Simulation summary

We ran TASK on C on Si's site near the interface of SiO2 on the polar faces of 4H-SiC (2.1 Å into the amorphous SiO2 from interface 1, the Si face, (0001), of 4H-SiC against SiO2, at a site bonded to 4 O) (remark: one site in one model; shallow levels aren't counted; includes a wider rearrangement of the stack) and found that its charge state of lowest formation energy for E_F from E_v to E_c of 4H-SiC is 0.00 e.